Simulation summary

PET-MAD-S 1.6 (machine-learned potential) gives Pt2AgSn in Fm-3m (remark: doubtful: the cell is unstable against strain in DFT) an elastic constant C11 of 95.85 GPa, an elastic constant C12 of 162.2 GPa and an elastic constant C44 of 47.84 GPa.
HSE gives HfMoGe in Pnma (biaxial ε∥ = +0.5%, (010) plane) a volume of 17 Å³ per atom.
OFR2 gives ZrNbCN in P21/m a density of states within about 0.2 eV of the Fermi level of 0.331 states/eV per atom.
N12 predicts that Ta4NbWC3 in P3m1 (remark: doubtful: the k-mesh, or the interpolation on it, may be too coarse) has a density of states within about 0.2 eV of the Fermi level of 0.317 states/eV per atom.
PBEsol+DMFT gives Pd3NiZn2 in P4/mmm a largest lasting moment of a d shell in the paramagnet of 0.760 μB, a largest instantaneous moment of a d shell of 1.018 μB and a mass enhancement of the quasiparticles of 4.565.
GGA-PBEsol gives NbV3CN3 in P3m1 (remark: without LO-TO splitting) a top optical phonon of 723 cm⁻¹.
HSE gives ordered Sc0.5Al0.5N in P4/mmm (P = 6 GPa) a volume of 10 Å³ per atom.
r²SCAN+D3(BJ) predicts that K2ThI2Br4 in C2/m has an energy of formation of -2.0 eV per atom.
SevenNet-l3i5 (machine-learned potential) gives Ti2VMoC4 in R3m (remark: without LO-TO splitting) a top optical phonon of 738 cm⁻¹.
r²SCAN predicts that Ga2Al3PBi4 in R3m has a density of 6.108 g/cm³, a mean distance to the nearest neighbour of 2.630 Å, a lattice constant a of 4.369 Å, a lattice constant c of 53.64 Å and a mean distance from the Bi site to its 4 nearest neighbours of 2.716 Å.
HISS gives Ti2PdAl3 in R-3m a lowest optical phonon at the zone centre (negative if imaginary) of 115.3 cm⁻¹.
TASK predicts that Be3P2 in P63/mmc has a calculated band gap of 2.0 eV.